Calculated properties

When La on Hf's site in a stack of amorphous HfO2 between Ru(0001) electrodes (5.4 Å from the electrode's outer plane at interface 1, in the amorphous HfO2, at a site bonded to 8 O, 10.5×10¹³ per cm²) is calculated with r2SCAN (remark: one site in one model; includes a wider rearrangement of the stack; not checked against measurements), the E^f(E_F = E_F,electrode) with μ_La from dhcp La and μ_Hf from hcp Hf is 1.43 eV.

We ran HSE06 on interstitial O in a stack of amorphous HfO2 and amorphous SiO2 between TiN(001) electrodes with 1.7 more O per nm² (4.2 Å from the electrode's outer plane at interface 1 (with the amorphous HfO2), in the amorphous HfO2, 8.6×10¹³ per cm²) (remark: one site in one model; the defect moves or rebonds away from this site; includes a wider rearrangement of the stack; only one void was searched; not checked against measurements) and found that its defect formation energy at the electrode Fermi level, referenced to O2 molecules is -3.83 eV.